DFT results

Calculations on the (0 1 0) face of Ge2N2O (Cmc21) (thickness t = 11.6 Å) with MACE-MPA-0+D3(BJ) (machine-learned potential) yield a γ_surf of 1.68 J/m². Calculations on Ru2Ni3PtAl6 (Cm) with r2SCAN meta-GGA yield a mean Ni–neighbor distance (14 nearest neighbors) of 2.707 Å and a mean Pt–neighbor distance (14 nearest neighbors) of 2.727 Å. With HSEsol, we obtain for a 2D sheet of BAs (P63/mmc) (2-layer) a calculated E_g^dir of 0.652 eV. Experiment gives bulk BAs (F-43m) a smallest direct gap of 4.12 eV (298 K, ellipsometry). With DFT (PBE), we obtain for the (100) surface of ZrGa3 (I4/mmm) (3.9 Å film) a calculated band gap of 0.00 eV. Calculations on a 2D sheet of Al2Ga4Se5S with DFT (PBE) (remark: doubtful) yield an electron affinity χ of 3.66 eV. With AM05, we obtain for the (0 0 1) face of galena (PbS) (Fm-3m) (thickness t = 6.0 Å) an electron affinity χ of 2.81 eV. In the lab, PbS (Fm-3m) shows an electron affinity of 4.6 eV (300 K). Calculations on the (1 1 0) face of Mo (thickness t = 6.7 Å) with DFT (PBE) yield a γ_surf of 2.92 J/m². In the lab, Mo (bcc, Im-3m) shows a mean surface energy of 2.2 J/m². Calculations on the (1 1 0) face of anatase-type ZrO2 (thickness t = 7.1 Å) with HSE06@PBE yield a calculated band gap of 5.22 eV. In experiments on bulk ZrO2 (phase not stated), the band gap is 5.8 eV.